HfW$_2$TiSi$_4$ (space group Pmm2, orthorhombic), +2.4% (001) biaxial strain by DFT (LDA) -> maximum first-shell Hf–neighbour separation r$_{max}$ 3.040 Å, relative change in the (001) interplanar spacing -2.247 %
Hf2ZrTiO8 (space group Pm), -1.5% biaxial strain in the (001) plane by DFT-PBEsol -> maximum first-shell Hf–neighbour separation r$_{max}$ 2.249 Å, relative change in the (001) interplanar spacing 1.823 %
Ti$_8$Hf (space group Amm2, orthorhombic) by DFT-PBEsol -> maximum first-shell Hf–neighbour separation r$_{max}$ 3.054 Å
TiZr$_2$HfO$_8$ (space group P2/m, monoclinic), +2% (001) biaxial strain by DFT (r2SCAN) -> maximum first-shell Hf–neighbour separation r$_{max}$ 2.097 Å, relative change in the (001) interplanar spacing -2.470 %
ferroelectric orthorhombic HfO$_2$, +1.5% (001) biaxial strain by DFT-PBEsol -> maximum first-shell Hf–neighbour separation r$_{max}$ 2.260 Å, relative change in the (001) interplanar spacing -0.918 %
Zr$_5$HfN$_6$ (space group C2/m, monoclinic), -0.75% (010) biaxial strain by DFT (r2SCAN) -> maximum first-shell Hf–neighbour separation r$_{max}$ 2.247 Å, relative change in the (010) interplanar spacing 0.554 %
SnHfSiO6 (space group P2), -1% biaxial strain in the (001) plane by DFT-PBE -> maximum first-shell Hf–neighbour separation r$_{max}$ 1.940 Å, relative change in the (001) interplanar spacing 1.158 %
NbTaHf$_6$C$_8$ (space group C2/m, monoclinic), -3% (001) biaxial strain by DFT (r2SCAN) -> maximum first-shell Hf–neighbour separation r$_{max}$ 2.301 Å, relative change in the (001) interplanar spacing 1.612 %
TiHfSe$_4$ (space group C2/m, monoclinic), -0.75% (001) biaxial strain by PBE+D3(BJ) -> maximum first-shell Hf–neighbour separation r$_{max}$ 2.642 Å, relative change in the (001) interplanar spacing 0.529 %
HfGe$_2$SiO$_8$ (space group Pm, monoclinic), -0.8% (001) biaxial strain by DFT-PBEsol -> maximum first-shell Hf–neighbour separation r$_{max}$ 2.102 Å, relative change in the (001) interplanar spacing 0.874 %
Nb$_3$Hf$_5$ (space group Pm, monoclinic), under 5 GPa by DFT (LDA) -> maximum first-shell Hf–neighbour separation r$_{max}$ 3.105 Å, ΔV/V$_0$ -3.491 %
PtHfS$_4$ (space group P2/m, monoclinic), -1.5% (100) biaxial strain by r2SCAN+D3(BJ) -> maximum first-shell Hf–neighbour separation r$_{max}$ 2.519 Å, relative change in the (100) interplanar spacing 1.264 %
NbTa$_2$HfC$_4$ (space group Cmmm, orthorhombic) by DFT-PBE -> maximum first-shell Hf–neighbour separation r$_{max}$ 2.275 Å
HfTi (space group Pmm2, orthorhombic) by DFT-PBEsol -> maximum first-shell Hf–neighbour separation r$_{max}$ 3.200 Å
Hf$_5$N$_5$O$_2$ (space group C2/m, monoclinic), uniaxial strain ∥ [010]: -1.5% by DFT (r2SCAN) -> maximum first-shell Hf–neighbour separation r$_{max}$ 2.404 Å, strain averaged over the two transverse directions 0.322 %
HfTi$_2$CN$_2$ (space group Imm2, orthorhombic), uniaxial strain ∥ [100]: -1% by DFT-PBEsol -> maximum first-shell Hf–neighbour separation r$_{max}$ 2.215 Å, strain averaged over the two transverse directions 0.221 %
TiZrHf$_2$N$_4$ (space group Cm, monoclinic), -3% (010) biaxial strain by DFT-PBEsol -> maximum first-shell Hf–neighbour separation r$_{max}$ 2.229 Å, relative change in the (010) interplanar spacing 2.256 %
HfTiIr2Si4 (space group Pm), at 1.5 GPa by DFT (r2SCAN) -> maximum first-shell Hf–neighbour separation r$_{max}$ 2.982 Å, ΔV/V$_0$ -0.856 %
Hf$_6$C$_5$ (space group C2/m, monoclinic), +2.4% (001) biaxial strain by DFT-PBEsol -> maximum first-shell Hf–neighbour separation r$_{max}$ 2.375 Å, relative change in the (001) interplanar spacing -1.248 %
ZrHfN$_2$ (space group Pmmn, orthorhombic), -1% (001) biaxial strain by DFT (r2SCAN) -> maximum first-shell Hf–neighbour separation r$_{max}$ 2.249 Å, relative change in the (001) interplanar spacing 0.528 %
SnHfO$_4$ (space group Cmmm, orthorhombic), +0.5% (001) biaxial strain by DFT-PBEsol -> maximum first-shell Hf–neighbour separation r$_{max}$ 2.102 Å, relative change in the (001) interplanar spacing -0.325 %
Nb$_2$TiHfN$_4$ (space group P2/m, monoclinic), -0.75% (001) biaxial strain by DFT (r2SCAN) -> maximum first-shell Hf–neighbour separation r$_{max}$ 2.177 Å, relative change in the (001) interplanar spacing 0.699 %
Ta$_3$HfSi$_4$ (space group Pmmm, orthorhombic), under 20 GPa by DFT-PBEsol -> maximum first-shell Hf–neighbour separation r$_{max}$ 2.892 Å, ΔV/V$_0$ -9.126 %
HfWSi$_2$O$_8$ (space group Imm2, orthorhombic) by DFT (r2SCAN) -> maximum first-shell Hf–neighbour separation r$_{max}$ 2.196 Å
TiHfSi$_2$ (space group P2$_1$/m, monoclinic), +1.2% (001) biaxial strain by DFT (r2SCAN) -> maximum first-shell Hf–neighbour separation r$_{max}$ 2.818 Å, relative change in the (001) interplanar spacing -0.961 %
Hf$_3$CN$_2$ (space group P2/m, monoclinic), +3% (100) biaxial strain by DFT (r2SCAN) -> maximum first-shell Hf–neighbour separation r$_{max}$ 2.353 Å, relative change in the (100) interplanar spacing -1.594 %
NbHfN$_2$ (space group C2/m, monoclinic), uniaxial strain ∥ [100]: +2.4% by DFT-PBE -> maximum first-shell Hf–neighbour separation r$_{max}$ 2.293 Å, strain averaged over the two transverse directions -0.622 %
TiHfO$_4$ (space group P2$_1$/m, monoclinic), uniaxial strain ∥ [010]: +3.6% by DFT-PBEsol -> maximum first-shell Hf–neighbour separation r$_{max}$ 2.318 Å, strain averaged over the two transverse directions -0.736 %
ZrHf$_3$O$_8$ (space group Amm2, orthorhombic), +1.5% (001) biaxial strain by DFT-PBE -> maximum first-shell Hf–neighbour separation r$_{max}$ 2.080 Å, relative change in the (001) interplanar spacing -0.555 %
ZrHfCu2 (space group Pmma), at 8 GPa by DFT-PBE -> maximum first-shell Hf–neighbour separation r$_{max}$ 3.235 Å, ΔV/V$_0$ -5.690 %
Nb$_7$HfC$_2$N$_6$ (space group Pmm2, orthorhombic) by DFT-PBE -> maximum first-shell Hf–neighbour separation r$_{max}$ 2.254 Å
Hf$_2$CaO$_5$ (space group Cmcm, orthorhombic), +0.75% (001) biaxial strain by DFT (r2SCAN) -> maximum first-shell Hf–neighbour separation r$_{max}$ 2.297 Å, relative change in the (001) interplanar spacing -0.594 %